Task: estimate the hybrid DFT (HSE06) result for V_Mg in orthorhombic AsMg2N3 in #36 (remark: further charges may be stable).
Answer: transition level (0/2-) above Ev 1.87 eV and transition level (0/2-) below Ec 2.24 eV

Task: estimate the r²SCAN+rVV10 with HSE06 band edges result for Pb_Bi in orthorhombic Bi3GaS6 in #36 (on the 8b lattice site at 0.19, 0.4, 0.07).
Answer: transition level (3+/1+) above Ev 0.54 eV, transition level (3+/1+) below Ec 1.61 eV, transition level (1+/1-) above Ev 0.88 eV and transition level (1+/1-) below Ec 1.26 eV